Calculated properties

| compound | symmetry | case | theory | remark | result |
|---|---|---|---|---|---|
| Hg1 Mg1 O2 | R-3m | (11-26) surface plane, top layer O, then MgHg | DFT-r2SCAN | - | calculated gap at face 1.57 eV |
| layered perovskite SRO214 | - | (001) surface plane, top layer O, then Sr | DFT-r2SCAN | - | outer atoms move out from slab middle (O) -0.01 Å |
| alpha-BaZn2As2 | Pnma | As vacancy, site 4c at 0.35 0.25 0.04 | DD-RSH-CAM | further charges may be stable | transition level above valence band (+1/0) 0.75 eV; transition level below conduction band (+1/0) 0.00 eV |
| Ba1 H2 O10 V2 Zn3 | R-3m | v_Ba defect, in the growth limit that most favours this defect | r²SCAN with HSE06 band edges | By its imaginary polar vibration the perfect crystal would distort at 0 K, and these numbers are for the undistorted form | formation energy with Fermi level at valence band top (charge +2) 2.13 eV; formation energy with Fermi level at valence band top (charge +1) 2.42 eV; formation energy with Fermi level at valence band top (charge -2) 5.43 eV |
| dicalcium hexaborate | P2_1/c | N_O defect, at (0.11, 0.64, 0.03) on a 4e lattice site | r²SCAN with HSE06 band edges | - | emission width at 300 K (electron capture at charge 0) 0.92 eV |
| B3 Cr1 Ni1 | Cmcm | (110) surface plane, top layer a half-occupied layer of Cr, then a half-occupied layer of Cr and Ni | DFT-r2SCAN | - | outer atoms move out from slab middle (Cr) -0.13 Å |
| Cu1 Si4 Zr2 | Cmcm | V_Cu (q = 0) defect, Cu-rich | DFT-r2SCAN | - | unrelaxed formation energy 1.59 eV; change of net moment 0.0 μB |
| Mg3 Se1 Te2 | Cc | Mn_Mg defect, on the 4a site, fractional coordinates 0.03, 0.42, 0.02 | r²SCAN+rVV10 with HSE06 band edges | further charges may be stable | emission width at 300 K (electron capture at charge +1) 0.27 eV |